amorphous Ga2O3, Ga atom (bonded to 5 O; to 6 O without the defect; 2.09 Å from the defect) at an O vacancy (charge +2; the missing O was bonded to 4 Ga; nearest metals Ga at 2.0 Å, Ga at 2.1 Å, Ga at 2.5 Å, Ga at 2.7 Å and Ga at 3.1 Å) by r²SCAN (remark: not checked against measurements; a learned potential made the glass; without the cell's charged background, about 0.2 eV higher per unit of positive charge; with the core hole its sign may differ) -> initial-state Ga 1s binding-energy shift (relative to its element's mean in the defect-free film) -0.06 eV, initial-state Ga 1s binding-energy shift (relative to the same atom without the defect) 0.08 eV
amorphous Ga-Zn oxide (Ga:Zn = 2:1), Ga atom (bonded to 5 O; to 4 O without the defect; 2.34 Å from the defect) at an O vacancy (charge +2; the missing O was bonded to 2 Ga and 1 Zn; nearest metals Ga at 2.3 Å, Ga at 2.5 Å, Ga at 2.6 Å, Zn at 3.1 Å and Ga at 3.4 Å) by r²SCAN (remark: not checked against measurements; a learned potential made the glass; without the cell's charged background, about 0.2 eV higher per unit of positive charge; with the core hole its sign may differ) -> initial-state Ga 1s binding-energy shift (relative to its element's mean in the defect-free film) 0.29 eV, initial-state Ga 1s binding-energy shift (relative to the same atom without the defect) 0.46 eV